We ran PBEsol+U on Cs2UI4Br2 [I4/mmm] (remark: doubtful: it includes the strain energy of another functional's geometry) and found that its Cs2UBr6–Cs2UI6 mixing energy (Fm-3m endmembers as reference) is -128.4 meV per atom.